Task: estimate the DD-RSH-CAM result for interstitial Ru in B-Nb2O5 [C2/c] (remark: a lower state may be missing; less sure for a partly filled d or f shell; this method missed its lab check).
Answer: transition level ε(+/2+) measured down from the CBM 0.55 eV

Task: estimate the LAK on r2SCAN geometries result for an H atom (of a hydroxyl; nearest O at 0.984 and 1.89 Å; its O has Ga at 1.91 Å (which has 4 O), Zn at 2.02 Å (4 O)) at interstitial H (charge +1; as a hydroxyl; nearest metals Ga at 2.5 Å, Zn at 2.5 Å, Zn at 2.8 Å, Ga at 3.0 Å and Zn at 3.3 Å) in amorphous GaZnO_x (Ga/Zn = 1/2) (remark: such values missed their lab check, which had only other elements; a learned potential made the glass; includes a lasting rearrangement of the glass).
Answer: ²H quadrupolar coupling constant (C_Q) 0.235 MHz and quadrupolar asymmetry 0.11

Task: estimate the DD-PBE0 on HSE06 geometries result for the V_O-La_Hf associate in hafnium(IV) silicate (HfSiO4) [I41/amd, tetragonal] (charge -2, spin 1/2, about Cs symmetry, nucleus: Si with 3 O at 1.70 to 1.72 Å, 2.99 Å from the atom with the most spin) (remark: the isotropic part lacks core polarization).
Answer: isotropic ²⁹Si hyperfine parameter A_iso -80.9 MHz and A_dip(²⁹Si) (A∥ = A_iso + 2A_dip) -12.1 MHz

Task: estimate the r2SCAN+rVV10 result for the Mo/o-Hf0.5Zr0.5O2/Mo stack in short circuit ((001)-oriented Pca2_1 film, (110)-oriented metal) (thickness 8 cation planes, ordered alloy, bcc Mo electrodes strained onto the film, abrupt single-domain, P with respect to cubic fluorite, polarized bottom→top, an extra O atom sitting between cation planes 5 and 6 counted from the bottom, one per 79 Å², no net cell charge, planes counted from the interface the polarization points away from) (remark: not checked against measurements; the added atom left the layer that it was put in; the defect may be spread over several sites).
Answer: band shift ΔE in cation layer 1 (defective minus pristine, Fermi levels aligned) 0.15 eV, band shift ΔE in cation layer 2 (defective minus pristine, Fermi levels aligned) 0.35 eV, band shift ΔE in cation layer 3 (defective minus pristine, Fermi levels aligned) 0.51 eV, band shift ΔE in cation layer 4 (defective minus pristine, Fermi levels aligned) 0.64 eV, band shift ΔE in cation layer 5 (defective minus pristine, Fermi levels aligned) 0.71 eV and band shift ΔE in cation layer 6 (defective minus pristine, Fermi levels aligned) 0.67 eV

Task: estimate the ωB97X-D3(BJ) result for the transition state of the gas-phase ligand exchange WCl6 + Al(N(CH3)2)3 → W(N(CH3)2)Cl5 + Al(N(CH3)2)2Cl (step 2 of 2 along the singlet reaction coordinate).
Answer: magnitude of the imaginary vibrational frequency 32 cm-1 and sum of Hirshfeld charges on the atoms of the first reactant 0.06 e

Task: estimate the RPBE//r2SCAN+rVV10 result for the reaction O-Sn(NMe2)3* + H2O → O-Sn(NMe2)2(OH)* + HNMe2 (co-reactant's ligand exchange; following O-H* + Sn(NMe2)4 → O-Sn(NMe2)3* + HNMe2; the grafted Sn is bonded to two O of the surface) on hydroxylated HfO2 (monoclinic) (-111), 2.3 terminal + 2.3 bridging OH/nm^2 (surface cell area 1.31 nm²) (remark: r2SCAN+rVV10 missed its lab check on barriers; a higher saddle may lie on the way; the barrier may be largely the molecule's release from another site).
Answer: activation barrier relative to the adsorbed state 0.68 eV, transition-state energy relative to the separated reactants 0.06 eV and reverse activation energy from the adsorbed products 0.95 eV

Task: estimate the binary-encounter-Bethe (BEB) theory on G0W0 levels//ωB97X-D3(BJ) result for gaseous TaO(OH)(OtBu)2 (name: bis(tert-butoxo)(hydroxo)oxotantalum) (remark: not checked against measurements).
Answer: maximum of the total ionization cross section σ_ion(E) for electron collisions 34.6 Å² and electron energy at which the ionization cross section peaks 79 eV

Task: estimate the LAK on r2SCAN geometries result for an O atom (bonded to 2 Ga and 1 Zn; 2.76 Å from the defect) at an O vacancy holding one H (charge -1; as H on metal; the missing O was bonded to 1 Ga and 2 Zn; nearest metals Zn at 1.6 Å, Ga at 1.7 Å, Zn at 2.1 Å, Zn at 3.2 Å and Ga at 3.3 Å) in amorphous multicomponent oxide with In, Ga and Zn cations in a mole ratio of 1:1:2 (remark: such values missed their lab check; a learned potential made the glass; it may ionize in a larger cell; metals trap two of the electrons, and in HSE06 such forms are almost never as stable as charge +1).
Answer: C_Q(¹⁷O) 4.10 MHz

Q: What does LAK on r2SCAN geometries give for an O atom (bonded to 1 In and 2 Ga at 1.92 to 2.06 Å) in amorphous InGaO_x (In/Ga = 2/1) (undefected host, quenched structure no. 5) (remark: such values missed their lab check; a learned potential made the glass)?
A: The C_Q(¹⁷O) is 5.86 MHz.

Task: estimate the HISS result for V_C near the polar-face nitrided SiO2–4H-SiC interface (3.8 Å into the 4H-SiC from interface 1, the Si face, (0001), of 4H-SiC against nitrided SiO2, at a site bonded to 4 Si) (remark: one site in one model; the same calculation in HSE06 missed its lab check).
Answer: U_eff (q = +1) 0.15 eV, U_eff (q = 0) 1.16 eV and U_eff (q = -1) -0.26 eV

Task: estimate the LAK on r2SCAN geometries result for an O vacancy holding one H (charge 0; as H on metal; the missing O was bonded to 3 In and 1 Ga; nearest metals Ga at 2.1 Å, In at 2.5 Å, In at 2.7 Å, In at 3.2 Å and In at 3.2 Å) in amorphous In-Ga oxide (In:Ga = 1:1) (remark: not checked against measurements; a learned potential made the glass; this form is never the stable one in HSE06).
Answer: standard deviation of the complete electron paramagnetic resonance line shape from hyperfine coupling to indium, gallium and hydrogen nuclei 754.0 mT, rms width of the whole ESR spectrum from In, Ga and H hyperfine coupling with the dominant nucleus omitted 10.3 mT and PR_spin (fraction of cell, ≈180 atoms) 0.022

Task: estimate the r2SCAN ΔSCF on r2SCAN+rVV10 geometries result for a surface Ti atom (bonded to 4 O, and to S of the adsorbate; 1.5 Å below the adsorbate-free surface's top heavy atom) beside the adsorbed product of the step OH* + H2S → SH* + H2O on hydroxylated anatase TiO2(001) surface (4.7 terminal OH/nm²) (θ = 0.78 nm⁻²) (remark: its lab check passed, but had no case like this; the real surface's full reconstruction is left out; its calibration, in a metal, may not carry over; the product may have lower forms; less sure for a transition metal in a compound).
Answer: Ti 2p3/2 binding energy (referenced to the vacuum level of the adsorbate-free surface, calibrated to one measured line) 463.01 eV